Ir2Rh (0001) surface (#164), 19.8 Å film / vdW-DF / surface energy 2.5 J/m^2
K2HfH6 (10-10) surface (#189), 10.9 Å film / WC (remark: doubtful: it includes the strain energy of another functional's geometry) / surface energy 0.4 J/m^2
TiSn2 (010) surface (#70), 7.3 Å film / r2SCAN meta-GGA / surface energy 1.0 J/m^2
Mg2Pd4In3 (11-20) surface (#164), 6.8 Å film / DFT (PBEsol) / surface energy 1.0 J/m^2
LiUN2 (I41/amd), (001) surface, 13.8 Å film / DFT-LDA (remark: doubtful: it includes the strain energy of another functional's geometry) / surface energy 1.0 J/m^2
Ag2Cu5 (100) surface (#139), 4.1 Å film / DFT (PBEsol) / surface energy 1.6 J/m^2
Ni5GeAs2 (001) surface (#71), 16.8 Å film / HSE06 hybrid DFT (remark: doubtful: it includes the strain energy of another functional's geometry) / surface energy 1.2 J/m^2
Zr5AlPb2 (101) surface (#140), 4.9 Å film / r2SCAN meta-GGA / surface energy 1.5 J/m^2